Calculated properties

ordered ZnGa0.6Al0.4AsS [Pmm2, No. 25] by DFT-r2SCAN => mean atomic volume 21.2 Å3/atom
FeMnNb2RuSi [P2_1/m, No. 11] by DFT-r2SCAN => mass per unit volume 8.33 g/cm3, formation energy ΔEcp relative to the most competing phases 35 meV atom⁻¹, cohesion energy 5.69 eV atom⁻¹, DOS at EF 0.63 per eV per atom
AlPd2Zn [Fm-3m, No. 225], (221) facet by DFT-r2SCAN => γ_surf 1.54 J m⁻²
Magnéli phase O17Ti9 by r²SCAN+U => mass per unit volume 4.23 g/cm3, formation energy ΔEcp relative to the most competing phases 5 meV atom⁻¹
SbO2(OH)·H2O [P2_1, No. 4] by r²SCAN+rVV10 => theoretical direct band gap 3.29 eV
bismuth(III) oxide (Bi2O3) [P-42_1c, No. 114], ion: O, by: vacancy, directions: 1 by r²SCAN (on a learned potential's structures, which DFT didn't relax again where its forces were small, with any size correction from that potential's own relaxations) => O vacancy migration barrier along the lowest-energy path 0.76 eV
Ba8Hf6O19 [P4/mmm, No. 123] by DFT-r2SCAN => ΔEf -3.48 eV atom⁻¹
Pb2OsO6 [Fm-3m] by DFT-r2SCAN => mean atomic volume 13.8 Å3/atom
KHC2O [P-1, No. 2] by r²SCAN+rVV10 => mass per unit volume 2.19 g/cm3, formation energy ΔEcp relative to the most competing phases 46 meV atom⁻¹, cohesion energy 5.15 eV atom⁻¹
CrNi2 [C2/m, No. 12] by DFT-r2SCAN => mean atomic volume 11.3 Å3/atom
GeTi [Pnma, No. 62], (001) facet by DFT-PBEsol => workfunction 4.15 eV
Fe2TcTl [I4/mmm, No. 139] by DFT-r2SCAN => Wulff-shape surface energy Σγ_hkl A_hkl/ΣA_hkl 0.91 J m⁻², fraction of the Wulff shape covered by the predominant {hkl} family 60 %, equilibrium morphology flatness 2.83, equilibrium crystal shape (ECS) elongation 1, energy of formation of a 5 nm nanocrystal 0.354 eV atom⁻¹
BaFeGeMn4P2 [P4/mmm, No. 123] by DFT-r2SCAN (remark: the magnetic order is undecided) => magnetic moment 0.00 μ_B/atom
AlLa2O6Rh [P2_1/m, No. 11] by DFT-r2SCAN => incompressibility 189 GPa
T′-La2O4Pd [I4/mmm, No. 139] by DFT-HSE06 => theoretical bandgap 0.59 eV
As2GaGeRh4 [Pm, No. 6], (10-1) facet by r²SCAN+rVV10 => γ_surf 1.72 J m⁻²
BiNd2Pr3Pt2 [Fmm2, No. 42] by DFT-r2SCAN => mass per unit volume 9.33 g/cm3, formation energy ΔEcp relative to the most competing phases 23 meV atom⁻¹, DOS at EF 0.85 per eV per atom
HfO6Sn2 [Pmmm, No. 47], (103) facet by DFT-r2SCAN => γ_surf 1.47 J m⁻²
CsGdO2 [P63/mmc] by DFT-HSE06 => magnetic moment 0.00 μ_B/atom
CrMg24O30V5 [P1, No. 1] by r²SCAN+U => largest atomic magnetic moment 3.10 Bohr magnetons, energy by which FM order is favored over the best competing order -72 meV per magnetic atom
GeIrK [P4/nmm, No. 129], (001) facet by DFT-r2SCAN => workfunction 1.53 eV
ordered Ta1.5Nb0.5Ni [Fd-3m, No. 227] by DFT-r2SCAN => mass per unit volume 13.38 g/cm3, formation energy ΔEcp relative to the most competing phases 196 meV atom⁻¹, cohesion energy 6.64 eV atom⁻¹, DOS at EF 1.27 per eV per atom
Ni2SY2 [R-3m, No. 166], (01-18) facet by DFT-PBEsol => workfunction 3.57 eV
AlF2 [Imma] by DFT-HSE06 => theoretical bandgap 1.77 eV